crystal, space group, case, method, remark, result
5-layer stack of MoS2 in AbA BcB CbC BaB AbA stacking, -, "stacking written from the bottom layer up, anion sites capitalized", r2SCAN+rVV10, not checked against measurements, mean electrostatic potential at layer 5's atoms minus layer 4's (from the bottom) -8.6 mV; electron transfer upward from layer 4 to layer 5 0.05 ×10¹² cm⁻²
bare W(110), -, "reaction Mo(MeCp)(CO)2(NO) → O* + C8H7MoNO2* (Mo(MeCp)(CO)2(NO) = dicarbonyl(methylcyclopentadienyl)(nitrosyl)molybdenum) at a full inhibitor layer of acetylacetone (enol) (bound by Hacac → C5H7O2* + ½ H2; 2.7 per nm²), 1.48 nm² cell, gas at 10 Pa", transition-state theory on optB88-vdW//r2SCAN+rVV10, "not checked against measurements; a spectator ligand has slipped on or left its metal; from a constrained structure, not a true saddle; the top may be a constrained point on the way into the layer; with estimated vibrations", "log10 of the net rate per site in s⁻¹, ignoring competing reactions (150 °C) -8.3; log10 of the net rate per site in s⁻¹, ignoring competing reactions (250 °C) -7.6; log10 of the net rate per site in s⁻¹, ignoring competing reactions (350 °C) -7.4"
"bare ruthenium(0001) versus amorphous TiO2, OH coverage 4.1 nm⁻²", -, "initial uptake of tricarbonyl(trimethylenemethane)ruthenium after the inhibitor 3-hexyne (100 Pa; a full layer wherever it stays), partial pressure of the precursor: 10 Pa", transition-state theory on optB88-vdW//r2SCAN+rVV10 (no better than guessing on published processes), "r2SCAN+rVV10 missed its lab check on sticking probabilities; first steps on ideal surfaces, not a film's selectivity; one patch of a glass that a learned potential made; this approach missed its lab check on selectivity; uptake on Ru(0001) is rough; uptake on TiO2 is rough", log10 of the uptake rate on Ru(0001) over that on TiO2 (150 °C) -15.1; log10 of the uptake rate on Ru(0001) over that on TiO2 (250 °C) -12.0
the reaction Al(N(CH3)2)3* + TaF5* → Al(N(CH3)2)3F* + TaF4* on Al-terminated Al3Ta(110), -, -, RPBE//rev-vdW-DF2, "the barrier may be too low, as DFT didn't follow the whole path", activation barrier from the separately adsorbed reactants 0.74 eV
"AlMe2Cl adsorbed on fluorinated bixbyite Y2O3(111), with 9.3 F per nm²", -, "molecular adsorption, coverage 0.52 nm⁻²", RPBE-D3//r2SCAN+rVV10, not checked against measurements; one of several forms of this termination, adsorption energy (against half a free [AlMe2Cl]2 molecule) -1.48 eV
gaseous NiCl2(OH2)⁻, -, "doublet, in loosely held pieces, anion of: aquadichloronickel", ωB97X-D3(BJ), -, shortest Ni-Cl distance 2.153 Å; Ni-O distance 3.154 Å
HfCl4 adsorption complex on clean Cu(110), -, "molecular adsorption, coverage 0.93 nm⁻²", r2SCAN+rVV10, -, shortest bond from adsorbate Hf to surface Cu 2.72 Å; shortest bond from adsorbate Cl to surface Cu 2.33 Å; largest change in Hf-Cl bond length on adsorption 0.171 Å
"MoSi2(10-11) surface reaction MoOI2* → MoOI* + I* (hexagonal crystal structure, Si-terminated slab)", -, -, harmonic transition-state theory on rev-vdW-DF2, "this method missed its lab check on barriers; the barrier may be too low, as DFT didn't follow the whole path", log10 of the forward rate constant in s⁻¹ (200 °C) 4.5; log10 of the forward rate constant in s⁻¹ (300 °C) 5.9; log10 of the forward rate constant in s⁻¹ (400 °C) 6.8
"TiO2 (anatase, 16 f.u.) with 2 of the Ti sites occupied by Ga and 1 of the O sites vacant", -, "energetically most favorable arrangement found, stress-free (P2/m), referred to the ideal anatase cell with a ≤ b", DFT-PBEsol, the same calculation in PBEsol on the r2SCAN+rVV10 structure missed its lab check, optical permittivity along a 6.30; optical permittivity along b 5.92; optical permittivity along c 5.81
corundum (aluminium oxide), -, "H_i-F_O associate, charge state -2", DFT (r2SCAN), leaves out electrons in basins with no nucleus, Bader charge of O (mean over 2 atoms 2.8 Å from the defect's centre) -1.69 e; Bader charge of Al (one atom 2.9 Å from the defect's centre) 2.50 e; Bader charge of O (one atom 2.9 Å from the defect's centre) -1.65 e; Bader charge of O (one atom 3.0 Å from the defect's centre) -1.69 e; Bader charge of O (one atom 3.1 Å from the defect's centre) -1.67 e; Bader charge of O (mean over 2 atoms 3.2 Å from the defect's centre) -1.69 e
Mg-Ge co-doped wurtzite GaN with 8.33% Mg and 8.33% Ge on the cation sites, -, "fully relaxed, single Ga40Mg4Ge4N48 SQS, single domain", r2SCAN+rVV10, -, clamped-ion piezoelectric constant e33 -0.80 C/m²; internal-strain part of the piezoelectric constant e33 1.62 C/m²; clamped-ion elastic constant C33 450 GPa
the asymmetric 22.6° grain boundary (13 -11 3)/(7 13 -9) (Σ13) in CsCl-type RuAl, -, -, DFT (r2SCAN), not checked against measurements, grain boundary energy 1.53 J/m²
Σ3 (774)/(558) [1-10] asymmetric tilt GB in bcc Mo, -, -, DFT (r2SCAN), not checked against measurements, work of separation 4.50 J/m²
"silicon-rich a-SiN:H ([H] = 13 at.%, cell composition Si52N56H16)", -, "reaction Si-N + NH3 → Si-NH2 + H-N of one molecule with one Si-N bond, at one 1.71 Å bond picked as typical, with the attacked Si bonded to 1 H and 3 N, and the leaving N to 3 Si at angles of 115° and 118° to the bond, with the molecule beside it, before it reacts", r2SCAN+rVV10, the glass is a bond-switching model; other bonds change too, distance from the attacked Si to the leaving N 1.72 Å; distance from the attacked Si to the molecule's N 3.43 Å; distance from the molecule's N to the transferred H 1.01 Å; distance from the leaving N to the transferred H 2.66 Å
amorphous phase of In-Ga-Zn-O with 1:3:6 cation stoichiometry, -, "O atom (neighbours Ga at 1.85 Å (which has 4 O), Ga at 1.96 Å (4 O), Zn at 2.05 Å (4 O), Zn at 2.13 Å (5 O)), pristine, quenched model 1, 1 eV broadening, energies calibrated against the measured ZnO peak", LAK with a full core hole on r2SCAN geometries, not checked against measurements; a learned potential made the glass, peak cross-section of the O K-edge absorption (the only peak) 1.29 Mb
α-gallium mononitride, -, "V_Ga-F_N associate, total magnetic moment 1 μB for q = 0 and 0 μB for q = -1", HISS, "from an extrapolated curve; such barriers missed their lab check, and real ones can be far lower", classical capture barrier from the configuration-coordinate curves (hole capture at charge -1) 0.64 eV
elemental ruthenium, P63/mmc, "Sn impurity on the (0001) surface, unreconstructed stepped (01-19) surface, terraces averaging 10.5 Å in width between alternating A- and B-type steps, substitutional Sn on a first-layer Ru site at the bottom of the A-type step (close-packed, square microfacet), 1 Sn per 8.1 Å of step length", DFT-PBEsol, -, height above the unrelaxed step edge -1.67 Å; offset from the unrelaxed step edge towards the lower terrace 1.70 Å; shortest Sn-Ru distance 2.66 Å
bare TiN(100), -, "MoO2Cl2 adsorbed on a full inhibitor layer of HCOOH (bound by HCOOH → CHO2* + ½ H2; 5.6 per nm²), less one molecule per cell,, 1.78 nm² cell, gas at 10 Pa", transition-state theory on optB88-vdW//r2SCAN+rVV10, not checked against measurements; with estimated vibrations, "log10 of the equilibrium fractional coverage by the intact molecule, ignoring reactions (400 °C) -1.1"
wurtzite zinc monoxide, -, "Zn_i-N_O associate, charge +2, spin 1/2, about C1 symmetry, nucleus: Zn with 4 O at 1.92 to 2.26 Å, 1 N at 2.11 Å and 5 Zn at 2.48 to 2.65 Å, part of the defect, 2.11 Å from the atom with the most spin", hybrid DFT (HSE06), the isotropic part lacks core polarization, isotropic ⁶⁷Zn hyperfine coupling a -20.4 MHz; axial ⁶⁷Zn hyperfine coupling b (A∥ = a + 2b) -0.92 MHz
monoclinic hafnium dioxide, -, "W_Hf center, charge state +2", DFT (r2SCAN), such values missed their lab check, "initial-state O 1s binding-energy shift from the perfect crystal (one atom 2.2 Å from the defect's centre, the higher in value of 2 sorts there) 0.87 eV; initial-state O 1s binding-energy shift from the perfect crystal (one atom 3.6 Å from the defect's centre) 0.36 eV"
a-SiO2 with a surface OH coverage of 4.1 per nm², -, "reaction [C5H9O2]* + Mo(CO)6 → [C5H9O2]Mo(CO)5* + CO at a full inhibitor layer of pivalic acid (bound by tBuCOOH + OH* → C5H9O2* + H2O; 2.8 per nm²), less one molecule per cell,, in-plane cell area 1.45 nm²", r2SCAN+rVV10, an unconfirmed saddle; one patch of a glass that a learned potential made; the slab has a lower form, Bader charge of the reacting O atom at the transition state -1.25 e; Bader charge of the reacting Mo atom at the transition state 1.46 e; Bader charge of the reacting C atom at the transition state 1.15 e
MgNi6Si6, P6/mmm, r2SCAN structure, LAK, -, ballistic conductance per area (across the (0001) plane) 0.701 ×10¹⁵ S/m²; ballistic conductance per area (across the (10-10) plane) 0.346 ×10¹⁵ S/m²; ballistic conductance per area (across the (11-20) plane) 0.350 ×10¹⁵ S/m²; ballistic conductance per area (across the (10-11) plane) 0.486 ×10¹⁵ S/m²
"Pca2₁ ZrO2 with 6.25% Y on cation sites, compensated by vacancies on 1.56% of O sites", -, "in-plane lattice fixed to the polar phase's (001) plane at +3% biaxial strain, most stable orientation of this phase, one Zr30Y2O63 special quasirandom structure", r2SCAN+rVV10, not checked against measurements, energy relative to the polar Pca21 film -23.7 meV per formula unit
Fe adatom on freestanding O-doped divacancy graphene with 4 O atoms substituted at the vacancy edge, -, -, HSE06+rVV10 on r2SCAN+rVV10 geometries, not checked against measurements; a lower path may be missing; assumes that the spin changes freely; a lower state that displaces an atom of the sheet isn't counted, barrier to pass through the sheet from its deepest site 2.08 eV
metallic rhodium, Fm-3m, "freestanding 1.76 nm thick membrane with (111) surface orientation, made, 8 atomic planes, ordered array of 8 O adatoms per nm² on the upper surface, at 300 K, current flow in the [1-21] direction", RPBE on rescaled r2SCAN geometries, not checked against measurements; functionals differ widely on its moments; for the clean film: the relaxation wasn't fully converged, ratio to the clean film's ballistic conductance (along the same crystal direction) 0.904
"zinc-blende SiC (3C, F-43m) with 3.7% B substitution on the Si sublattice (1.8×10²¹ dopants/cm³)", -, "periodic charge-neutral doping, pristine r2SCAN lattice constants, SOC not included", LAK on r2SCAN geometries, not checked against measurements, Fermi level below the valence band edge (undoped host with as many holes in jellium) 0.184 eV
gaseous Si(CH3)3(OH), -, 10 Pa in a N2 background of 100 Pa, unimolecular rate theory on PBE0-D3(BJ), the same calculation in ωB97M-V missed its lab check on main-group rates; faster routes may be missing, log10 of the total one-step unimolecular decomposition rate in s⁻¹ (100 °C) -22.4; log10 of the total one-step unimolecular decomposition rate in s⁻¹ (200 °C) -15.0; log10 of the total one-step unimolecular decomposition rate in s⁻¹ (300 °C) -10.1; log10 of the total one-step unimolecular decomposition rate in s⁻¹ (400 °C) -6.7; temperature at which the total one-step unimolecular decomposition rate reaches 0.01 s⁻¹ 610 °C
yttrium-doped wurtzite Ga0.75Sc0.25N (12.5% of cation sites), -, "0 GPa, Ga30Sc12Y6N48 quasirandom supercell, single configuration", DFT (LDA), not checked against measurements, electromechanical coupling kt² 17.7 %
abstraction Si(CH3)4(g) + OH(g) → Si(CH2)(CH3)3(g) + H2O(g), -, -, PBE0-D3(BJ)//ωB97X-D3(BJ), -, reaction enthalpy at 298 K -66.4 kJ/mol
unsupported (-101) nanosheet comprising 8 cationic layers of m-Hf0.5Zr0.5O2 (P21/c), -, "alternating Hf/Zr atomic layers, clean surfaces", LDA on r2SCAN+rVV10 geometries, not checked against measurements, surface energy (mean of both faces) 1.58 J/m2; energy relative to the bulk monoclinic (P21/c) phase 431.4 meV per cation; magnitude of the difference between its faces' vacuum levels 0.00 eV
the gas-phase reaction CrO2(OiPr)2 → CrO2(OH)(OiPr) + propene, -, -, transition-state theory on r2SCAN-D4//PBE0-D3(BJ), not checked against measurements, log10 of the high-pressure rate constant in s⁻¹ (200 °C) -8.3; log10 of the high-pressure rate constant in s⁻¹ (300 °C) -4.4; log10 of the high-pressure rate constant in s⁻¹ (400 °C) -1.7
L12 Al3Sc(111) / Si-terminated fluorite CoSi2(111) junction, -, "stacking from bottom to top, 3:7 coincidence cell, strain ≤ 0.3%, close-packed rows rotated by 11° from one crystal to the next", DFT (r2SCAN), this method missed its lab check; an idealized interface, work of adhesion (between the lower Al3Sc and the upper CoSi2) 2.31 J/m²